Computed values

## GB diffusion of self-interstitial Ir in CsCl-type IrAl along the symmetric Σ5 (310) boundary with tilt axis [001]
PBEsol results
remark: not checked against measurements
segregation energy from the same defect in bulk IrAl (negative if bound): -7.49 eV